Simulation summary

## SiOCH model surface of methylated a-SiO₂ (2.8 Si-CH₃/nm², 1.4 OH/nm²), reaction [C4H10O3P]* + Ru(chd)(CO)3 → [C4H10O3P]Ru(chd)(CO)2* + CO (Ru(chd)(CO)3 = tricarbonyl(1,3-cyclohexadiene)ruthenium) at a full inhibitor layer of butylphosphonic acid (bound by BuPO3H2 + OH* → PC4H10O3* + H2O; 0.7 per nm²), supercell area of 1.45 nm²
r2SCAN+rVV10 results
remark: an unconfirmed saddle; one patch of a glass that a learned potential made; the slab may have a lower form
q_B(reacting O, TS) from Bader charge analysis: -1.51 e
q_B(reacting Ru, TS) from Bader charge analysis: 0.70 e
q_B(reacting C, TS) from Bader charge analysis: 1.10 e